| Compound | Space group | Method | Minimum nearest-neighbour distance for Zr [Å] |
|---|---|---|---|
| HfZrO₄ | P2₁/c, monoclinic | DFT (PBEsol) | 2.091 |
| monoclinic ZrO₂ | P2₁/c, monoclinic | DFT (PBEsol) | 2.044 |
| Sr₂HfZrO₆ | C2/m, monoclinic | DFT (PBEsol) | 2.087 |
| ZrS₂ | P2₁/c, monoclinic | DFT (PBEsol) | 2.476 |